First-principles data

Q: What does PBEsol give for trigonal CdBe3S2Se2 (space group #156) (under 8 GPa pressure)?
A: The calculated energy band gap is 0.9 eV.

Task: estimate the PBE result for rhombohedral HfSSe (space group #160).
Answer: calculated energy band gap 0.3 eV

Task: estimate the PBEsol+SOC result for GaAl2P2Sb (space group P3m1).
Answer: calculated energy band gap 0.0 eV

Task: estimate the HSE06 result for Mg4S3Te (space group P3m1).
Answer: calculated energy band gap 2.3 eV